## Ca$_{4}$Ru$_{2}$O$_{9}$ (P2$_{1}$/c)
r2SCAN and HSE06 results
strongest infrared line: 555 cm-1
strongest infrared line's intensity: 2213 km/mol
total infrared intensity: 18550 km/mol
highest polar longitudinal frequency: 775 cm-1

## bismuth tungsten oxide (Bi$_{2}$WO$_{6}$) (Cmc2$_{1}$)
DFT-r2SCAN results
spontaneous polarisation: 78.8 μC/cm²
switching barrier upper bound: 30.3 meV/atom
polar well depth upper bound: 30.3 meV/atom
ideal switching field upper bound: 7.0 MV/cm
non-polar reference's energy above the crystal: 30.3 meV/atom
measured: Bi2WO6 (Pca21): spontaneous polarisation = 42 μC/cm²

## Ca3SnH2 (Cmcm)
DFT-r2SCAN results
rms displacement at 298 K (H, a): 0.151 Å
rms displacement at 298 K (H, b): 0.158 Å
rms displacement at 298 K (H, c): 0.148 Å

## bismuth metasilicate (Bi$_{2}$SiO$_{5}$) (Cmc2$_{1}$)
DFT-r2SCAN results
mean linear thermal expansion (100 K): 3.6 ppm/K
mean linear thermal expansion (200 K): 5.1 ppm/K
mean linear thermal expansion (300 K): 5.9 ppm/K
mean linear thermal expansion (400 K): 6.4 ppm/K
mean linear thermal expansion (500 K): 6.7 ppm/K
mean linear thermal expansion (700 K): 7.1 ppm/K

## Ta$_{3}$B$_{2}$ (P4/mbm)
r2SCAN + SOC results
remark: The undoped crystal's own electrons and holes change the coefficient by 10 μV/K or more up to 10²¹ per cm³ at 300 K, up to 10²¹ at 600 K and up to 10²¹ at 900 K, and the second set's often at heavier doping and lower temperature too. Those values hang on the overlap, and on giving electrons and holes the same relaxation time. r2SCAN can close a real gap
undoped Seebeck coefficient (a, 300 K): 3 μV/K
undoped Seebeck coefficient (a, 600 K): 7 μV/K
undoped Seebeck coefficient (a, 900 K): 11 μV/K
undoped Seebeck coefficient (c, 300 K): 6 μV/K
undoped Seebeck coefficient (c, 600 K): 14 μV/K
undoped Seebeck coefficient (c, 900 K): 19 μV/K

## delta-Sb$_{2}$Te
r2SCAN+rVV10 results
rms displacement along one axis at 298 K (Sb): 0.118 Å
rms displacement along one axis at 298 K (Te): 0.105 Å

## HoNiSb (F-43m)
DFT-r2SCAN results
powder d: 171 pm/V
largest d with pump and harmonic polarised alike: 234 pm/V
refractive index: 4.085
Miller ratio: 0.044 pm/V

## SnTe$_{2}$Se$_{6}$ (C2/m), T = 300 K
r2SCAN+rVV10 results
cubic forces at classical thermal displacements percent of harmonic: 17
four phonon percent of heat carrying phonons scattering: 8
tunnelling percent of conductivity: 8